Simulation summary

With r²SCAN, we obtain for NbHfC$_2$ [P4/mmm, no. 123] (remark: doubtful: it includes the strain energy of another functional's geometry) an enthalpy of mixing ΔH$_{mix}$ from the Fm-3m end members HfC and NbC of -10.74 meV atom⁻¹.